| crystal | space group | method | result |
|---|---|---|---|
| Sr2Lu6O11 | C2/m | r2SCAN | high-frequency dielectric constant ε∞ (r2SCAN) 3.88 |
| Na2CdCl4 | Imma | r2SCAN | total magnetic moment per atom 0.00 Bohr magnetons per atom |